{"formula": "gas-phase ion-pair dissociation e⁻ + AlCl₂(SH) → AlCl(SH)⁺ + Cl⁻ + e⁻", "xc": "ωB97M-V//ωB97X-D3(BJ)", "remark": "not checked against measurements", "0 K thermochemical limit for the reaction [eV]": 8.83}
{"formula": "gas-phase ion-pair formation e⁻ + Ru(allyl)Cl(CO)2 → Ru(allyl)(CO)2⁺ + Cl⁻ + e⁻", "xc": "PBE0-D3(BJ)//ωB97X-D3(BJ)", "remark": "not checked against measurements", "0 K thermochemical limit for the reaction [eV]": 6.82}
{"formula": "gas-phase reaction e + COF₂ → FCO + F⁺ + 2e", "xc": "CCSD(T)//ωB97X-D3(BJ)", "remark": "not checked against measurements", "0 K thermochemical limit for the reaction [eV]": 22.50}
{"formula": "gas-phase ion-pair dissociation e⁻ + RhBr₄ → RhBr₃⁺ + Br⁻ + e⁻", "xc": "PBE0-D3(BJ)//ωB97X-D3(BJ)", "remark": "not checked against measurements; a ground state's spin is unsure", "0 K thermochemical limit for the reaction [eV]": 7.73}
{"formula": "the gas-phase dissociative electron attachment e⁻ + ClO2F → ClOF⁻ + O", "xc": "CCSD(T)//ωB97X-D3(BJ)", "remark": "not checked against measurements", "0 K thermochemical limit for the reaction [eV]": 0.03}
{"formula": "Cu(NH₂)⁺ + Cl + 2e⁻ channel in electron ionization of gaseous CuCl(NH₂)", "xc": "PBE0-D3(BJ)//ωB97X-D3(BJ)", "remark": "not checked against measurements; the double hybrid and the other functionals disagree", "0 K thermochemical limit for the reaction [eV]": 11.50}
{"formula": "gas-phase DEA reaction AlH(NH₃) + e⁻ → Al(NH₃) + H⁻", "xc": "PBE0-D3(BJ)//ωB97X-D3(BJ)", "remark": "not checked against measurements; a structure keeps a stray imaginary mode", "0 K thermochemical limit for the reaction [eV]": 2.31}
{"formula": "gas-phase dissociative electron attachment e⁻ + BuPO3H2 → CH3CH2CH2CH2PO2OH⁻ + H", "case": "parent molecule: butylphosphonic acid", "xc": "PBE0-D3(BJ)//ωB97X-D3(BJ)", "remark": "not checked against measurements", "0 K thermochemical limit for the reaction [eV]": 0.84}
{"formula": "the gas-phase dissociative ionization e⁻ + WCl5(C2H4) → WCl4(C2H4)⁺ + Cl + 2 e⁻", "xc": "B2GP-PLYP-D3(BJ)//ωB97X-D3(BJ)", "remark": "not checked against measurements", "0 K thermochemical limit for the reaction [eV]": 10.51}
{"formula": "gas-phase dissociative ionization e⁻ + C3F8 → n-C3F7 + F⁺ + 2 e⁻", "case": "parent molecule: octafluoropropane", "xc": "r2SCAN-D4//ωB97X-D3(BJ)", "0 K thermochemical limit for the reaction [eV]": 22.67}
{"formula": "SbH(NCO)⁺ + H + 2e⁻ channel in electron ionization of gaseous SbH₂(NCO)", "xc": "r2SCAN-D4//ωB97X-D3(BJ)", "remark": "not checked against measurements", "0 K thermochemical limit for the reaction [eV]": 10.95}
{"formula": "the gas-phase ion-pair formation e⁻ + AuMe3(PMe3) → AuMe3⁻ + PMe3⁺ + e⁻", "xc": "PBE0-D3(BJ)//ωB97X-D3(BJ)", "remark": "not checked against measurements", "0 K thermochemical limit for the reaction [eV]": 8.29}
{"formula": "dissociative attachment of a free electron to SbHF₂ (gas phase, products SbHF⁻ and F)", "xc": "CCSD(T)//ωB97X-D3(BJ)", "remark": "not checked against measurements", "0 K thermochemical limit for the reaction [eV]": 3.31}
{"formula": "dissociative electron attachment to gas-phase CF₃OCHF₂ forming CF₃⁻ and CHF₂O", "case": "parent molecule: difluoromethyl trifluoromethyl ether", "xc": "r2SCAN-D4//ωB97X-D3(BJ)", "remark": "not checked against measurements", "0 K thermochemical limit for the reaction [eV]": 2.60}
{"formula": "TaHF₃⁺ + F + 2e⁻ channel in electron ionization of gaseous TaHF₄", "xc": "ωB97M-V//ωB97X-D3(BJ)", "remark": "not checked against measurements", "0 K thermochemical limit for the reaction [eV]": 13.69}
{"formula": "gas-phase dissociative electron attachment e⁻ + SiMe(SiH3) → SiMe + SiH3⁻", "xc": "ωB97M-V//ωB97X-D3(BJ)", "remark": "not checked against measurements", "0 K thermochemical limit for the reaction [eV]": 1.18}